Computed values

r2SCAN run on LaTiTaNbO8 [No. 3] finished: mean distance from the Ti site to its 8 nearest neighbours = 2.393 Å
PBE+D3(BJ) run on TiSeTe [No. 6] finished: mean distance from the Ti site to its 8 nearest neighbours = 2.860 Å